DFT results

PET-MAD-S 1.6 (machine-learned potential) run on Mg₂Si [P-62m, no. 189], (10-10) facet, thickness t = 18.2 Å finished: surface energy = 0.9 J/m²
r2SCAN run on Sr₂AgCu₃P₄ [P-4m2, no. 115], neutral Ag interstitial (Agᵢ), 30-atom supercell finished: largest shift of a host atom = 2.545 Å
r2SCAN+SOC run on Ti₅Nb₃C₂N₆ [Pm, no. 6], neutral C monovacancy (V(C)) (next to 4 Nb and 2 Ti), 32-atom supercell finished: density of states within about 0.4 eV of the Fermi level = 0.401 states/eV per atom
PBEsol run on Ca₂RuZn₃ [R-3m, no. 166], Sr on the Ca site (Sr(Ca)), site fraction 1/8 finished: substitution energy = 0.5 eV
HSE06 run on La₂S₃ [C2/m, no. 12], Bi on the S site (Bi(S)) (site 2 of 2), with 5.56% bismuth finished: lattice constant a = 7.378 Å, lattice constant b = 12.77 Å, lattice constant c = 7.158 Å, mean distance from the doped site to its 4 nearest neighbours = 3.368 Å, change in volume per atom = 0.920 %
MACE-MPA-0 (machine-learned potential) run on ErH₃O₃ [P6₃/m, no. 176] (remark: not the ground state) finished: formation energy = -2.1 eV per atom [experiment: formation enthalpy -1425 kJ/mol (D0_19 type, 298 K)]
r2SCAN run on Sr₂Ta₂O₇ [Cmcm, no. 63], K on the Sr site (K(Sr)) (12-fold site), site fraction 1/8 finished: substitution energy = 4.9 eV
LDA run on W₃Al₈ [C2/m, no. 12], (100) facet, thickness t = 4.5 Å finished: work function = 4.2 eV
HSE06 run on ordered Hf₀.₅Zr₁.₅S₃ [C2/m, no. 12], Te on the S site (Te(S)) (site 2 of 2), site fraction 1/18 (remark: doubtful: the cells may differ in a second way, such as a distortion that only some of them made, so their differences needn't come from the stated change) finished: density of states within about 0.4 eV of the Fermi level = 0.219 states/eV per atom
r2SCAN run on hexagonal FeGe [P6/mmm, no. 191], Ru on the Fe site (Ru(Fe)), site fraction 1/18 finished: density of states within about 0.4 eV of the Fermi level = 0.562 states/eV per atom, spin polarisation near the Fermi level = -9.29 %, net spin moment of the cell = 38.24 μB, largest spin moment on one atom = 2.478 μB
LDA run on Fe₅Pd₇ [C2/m, no. 12], (100) facet, thickness t = 13.2 Å (remark: doubtful: it includes the strain energy of another functional's geometry) finished: surface energy = 2.7 J/m²
r2SCAN run on CaCuSb [P6₃/mmc, no. 194], (11-20) facet, thickness t = 8.8 Å finished: mean distance to the nearest neighbour = 2.689 Å, distance between the film's outermost nuclei = 6.912 Å, shortest distance between two atoms = 2.481 Å